monoclinic Tl4U3O11 in #12 by r²SCAN => computed electronic band gap 1.7 eV
monoclinic HgAu2S2 in #15 by HSE06 => computed electronic band gap 1.4 eV
monoclinic BaPbLaI7 in #12 by HSE06 => computed electronic band gap 3.6 eV
tetragonal Sr4Hf3O10 in #139 by HSE06 => computed electronic band gap 5.3 eV
LiZr5Sb3 in P63/mcm by r²SCAN => computed electronic band gap 0.0 eV
Ca2CN in C2/m by DD-RSH-CAM => computed electronic band gap 2.6 eV
rhombohedral CeZnPN in #166 by HSE06 => computed electronic band gap 1.2 eV
ZnAlAsTe in Cm by r2SCANh => computed electronic band gap 2.3 eV
tetragonal RhPdCd2H in #123 by r²SCAN => computed electronic band gap 0.0 eV
orthorhombic PrScO3 (praseodymium scandate) in #63 by HSE06 (remark: 4f levels left out) => computed electronic band gap 3.4 eV; vs measured: PrScO3 (Pnma): band gap = 4.74 eV
tetragonal K2O (potassium oxide) in #141 by HSE06 => computed electronic band gap 1.5 eV
hexagonal Lu4Ag3F15 in #174 by HSE06 => computed electronic band gap 4.7 eV
tetragonal HfF4 (hafnium tetrafluoride) in #125 by r2SCAN+rVV10 => computed electronic band gap 6.9 eV
Ba3Er4O9 in R3 by HSE06 (remark: 4f levels left out) => computed electronic band gap 5.1 eV
trigonal PbBi4Te7 in #164 by r2SCAN+rVV10 => computed electronic band gap 0.7 eV; vs measured: band gap = 0.2 eV
tetragonal BeCoO2 in #122 by r²SCAN => computed electronic band gap 1.9 eV
LiBaBSe3 in P212121 by HSEsol => computed electronic band gap 3.7 eV
cubic MgTiIrAl in #216 by HSE06 => computed electronic band gap 1.6 eV
tetragonal TiNi2 in #139 by r²SCAN => computed electronic band gap 0.0 eV
LuAuO2 in R-3m by r2SCANh => computed electronic band gap 3.5 eV
tetragonal RbAgF4 in #140 by PBE0 => computed electronic band gap 5.0 eV
cubic HfOS (hafnium oxysulfide) in #198 by GW (G₀W₀@r2SCAN) => computed electronic band gap 4.4 eV
U2Hf in P63/mmc, no spin by r²SCAN => computed electronic band gap 0.0 eV
Cs3YBr6 in P21/c by HSE06 => computed electronic band gap 5.7 eV
trigonal Hf2N2Te in #164 by r²SCAN => computed electronic band gap 0.0 eV
trigonal KI7O18 in #143 by HSE06 => computed electronic band gap 4.1 eV
CaRhF7 in Imma by HSE06 => computed electronic band gap 2.2 eV
monoclinic FeHfTa2O8 in #3 by PBE => computed electronic band gap 0.3 eV
orthorhombic RbInH2 in #63 by HSE06 => computed electronic band gap 1.5 eV
rhombohedral BaLaScTcO6 in #146 by r²SCAN => computed electronic band gap 1.4 eV
orthorhombic GaSi2P in #25 by r²SCAN => computed electronic band gap 1.0 eV
rhombohedral ScAsO3 in #160 by HSE06 => computed electronic band gap 5.7 eV